First-principles data

Compound; Symmetry; Case; Method; Remark; Result; experiment
Hf2SnSiO8; Cmm2; (010) biaxial strain, ε = -0.75%; PBE; -; average volume per atom 11 A^3/atom; -
Mg3Zn4S3Se4; Imm2; -4.5% biaxial strain in the (001) plane; vdW-DF-cx; -; average volume per atom 23 A^3/atom; -
BiTeF; P6_3mc; -; PBE+D3(BJ); -; "harmonic mean of the directional hole effective masses 0.411 m0; modulus of rigidity (Hill average) 9.22 GPa; VRH Young's modulus 25.36 GPa; elastic stiffness c11 71.72 GPa; elastic stiffness c12 28.03 GPa"; -
CuAuO2; R-3m; -; SevenNet-0 (machine-learned potential); -; average volume per atom 14 A^3/atom; -
skutterudite RhSb3; -; (001) biaxial strain, ε = -1.2%; LDA; -; "mass per unit volume 8.124 g cm⁻³; mean NN distance 2.577 Å; d_min(Sb–first shell) 2.571 Å; distance from antimony to the furthest atom in its first coordination sphere 2.948 Å; strain perpendicular to the (001) plane 0.707 %"; unstrained RhSb3 (CoAs3 type, Im-3): density = 7.96 g/cm³ (bracketed value, consistent with X-ray cell)
Fe3CoPt3Ni5; Pmmm; -; PET-OMat-S (machine-learned potential); -; E_form -0.1 eV atom⁻¹; -
akimotoite (MgSiO3); R-3; -2% biaxial strain in the (0001) plane; rigid-ion Morse (force field); -; "strain energy 11.76 meV atom⁻¹; average of the two in-plane principal stresses (tension taken as positive) -10.58 GPa"; -
Ni2In3; P-3m1; -; MS2; -; density of states within about 0.2 eV of the Fermi energy 0.331 states/eV per atom; -
PbCdSSe; R3m; at 1 GPa; PET-OMat-S (machine-learned potential); -; wavenumber of the lowest-lying optical phonon at the Brillouin zone centre (negative if imaginary) 60.47 cm-1; -
Na2YBiSb; P4/nmm; -; r2SCAN; -; calculated band gap 0.0 eV; -
WNbAlC; P-3m1; -; PBEsol; -; density of states within about 0.2 eV of the Fermi energy 0.410 states/eV per atom; -
In2GeGa2Te5; R3m; -1.5% biaxial strain in the (0001) plane; PBEsol; -; average volume per atom 26 A^3/atom; -
TaNbS5; I4mm; -; PBE; -; E_form -0.5 eV atom⁻¹; -
Ge3SSeTe; P3m1; -; HSE06; doubtful: the step to a band edge, which was taken from another method's bands, may not hold here; calculated band gap 0.6 eV; -
Co3NiSi4; R3; -; PW91; -; density of states within about 0.2 eV of the Fermi energy 0.391 states/eV per atom; -
AlBAs2; R3m; -; AM05; -; average volume per atom 18 A^3/atom; -
HfZrS2Se2; P-3m1; (0001) biaxial strain, ε = -1%; PBE+D3(BJ); -; wavenumber of the lowest-lying optical phonon at the Brillouin zone centre (negative if imaginary) 26.58 cm-1; -
CrN; I4/mmm; (100) biaxial strain, ε = -1.2%; MACE-MPA-0 (machine-learned potential); -; "strain energy 1.415 meV atom⁻¹; average of the two in-plane principal stresses (tension taken as positive) -2.300 GPa"; -
rutile VO2; P42/mnm; spins alternating (001) planes; LDA; -; calculated band gap 0.0 eV; VO2 (monoclinic M1, P21/c): band gap = 0.7 eV (approximate, insulating phase below 68 C)
InGaAlAs3; Imm2; -; PET-OMAD-S (machine-learned potential); -; "modulus of rigidity (Hill average) 30.48 GPa; VRH Young's modulus 78.39 GPa"; -
TiTaCo2; P4/mmm; -; PBE; doubtful; intraband plasma frequency ω_p (E ∥ c) 3.384 eV; -
TaWS2Se2; P-6m2; -; r2SCAN+D3(BJ); -; "cell length a 3.311 Å; c-axis length 12.60 Å; mass per unit volume 8.143 g cm⁻³; mean NN distance 2.498 Å; d_min(W–first shell) 2.532 Å; distance from tungsten to the furthest atom in its first coordination sphere 2.532 Å"; -
Ba2ZrTiO6; P4mm; (110) biaxial strain, ε_∥ = +3%, ε_⊥ = 0; PBE; doubtful; strain energy 21.08 meV atom⁻¹; -
Cs2TaCl6; Fm-3m; -; RPBE; -; K_0 9 GPa; -